DFT results

La7In (Fm-3m), +3% uniaxial strain along [110] / PET-MAD-S 1.6 (machine-learned potential) (remark: doubtful: this method may have relaxed the cell to another structure than the given one; without LO-TO splitting) / top zone-centre optical mode 94 cm⁻¹